(0001) ThN₂H₂ surface [P3̄m1]
functional: r2SCAN+rVV10
E_vac − E_VBM: 4.15 eV

LiYGa₄ [P6̄m2]
functional: GGA-PBE
heat of formation: -0.51 eV per atom

Si: silicon with 2 B and 1 F added, and 1 Si removed, in charge state −1, structure dcbb18
functional: r²SCAN
ΔE vs. initial structure: -0.64 eV

Na2BeO2 [P21/c]
functional: HSE
theoretical minimum direct band gap: 4.54 eV